Calculated properties

Q: What does DFT-HSE06 give for orthorhombic MoSe₈TiW₂ (Pmm2) (shear strain of +1.5% between the [010] and [100] directions)?
A: The N(E) within ~0.4 eV of E_F is 0.204 states/eV per atom.

Q: What does RPA@r2SCAN give for HfPd2Ag (P4/mmm)?
A: The enthalpy of formation is -0.4 eV per atom.

Task: estimate the mBEEF result for tetragonal ClFK (I4/mmm).
Answer: volume per atom 23 Å3/atom

Q: What does DFT-PBEsol give for orthorhombic AlIn₂PdPt₂Ti₃ (Amm2)?
A: The enthalpy of formation is -0.7 eV per atom.